Simulation summary

formula  space group  functional  result
Sr(BH4)2  Pbcn  r2SCAN  nearest neighbours (B–H) 1.22 Å; nearest neighbours (Sr–H) 2.50 Å
Sb<sub>2</sub>F<sub>7</sub>  P2<sub>1</sub>/m  r²SCAN+rVV10  nearest neighbours (Sb–F) 1.89 Å